ZrPt₂Se₄Te₂ (Cm), 2D sheet, N = 2 layers by r2SCAN+rVV10+SOC (remark: doubtful) -> work function 4.97 eV
Mg₃La₃Cu₃As₂P₄ (Cm) by PET-MAD-S 1.6 (machine-learned potential) -> formation energy -1.04 eV/atom
FePtNi₂ intermetallic (I-4m2), (100) facet, t_film = 3.6 Å by r2SCAN+rVV10 -> surface energy 2.68 J/m2
yttrium gallium selenide YGaSe₂ (R-3m) by PET-OMat-S (machine-learned potential) (remark: without LO-TO splitting) -> highest zone-center phonon frequency 196 cm-1
Co₂AgAl intermetallic (P-6m2), point defect Zn_Ag, site fraction 1/9 by DFT-PBEsol -> density of states within about 0.4 eV of the Fermi level 1.142 states/eV per atom
Mg₃AuZn₂ intermetallic (P4/mmm) by PET-OMat-S (machine-learned potential) -> shear modulus (Hill average) 21.79 GPa, Young's modulus (Hill average) 58.22 GPa, elastic constant C11 69.44 GPa, elastic constant C12 54.91 GPa, elastic constant C13 53.15 GPa, elastic constant C33 70.79 GPa
zirconium niobium gallium carbide Zr₃NbGa₂C₂ (P3m1) by DFT-r2SCAN -> lattice constant a 3.280 Å, lattice constant c 13.98 Å, density 6.755 g/cm³, mean distance to the nearest neighbour 2.427 Å, shortest distance between two atoms 2.222 Å
Ca₂GeS₄(001) surface (Fddd), t_film = 3.8 Å by r2SCAN+D3(BJ) -> surface energy 0.56 J/m2